DFT results

Within r²SCAN, the (001) surface of Fe5SiB2 in I4/mcm is found to have a surface energy of 2.30 J/m².

Within r²SCAN+rVV10, the (10-1) facet of In2Se5 in C2/m, No. 12 (remark: perhaps lowered by a distortion) is found to have a surface energy of 0.17 J/m².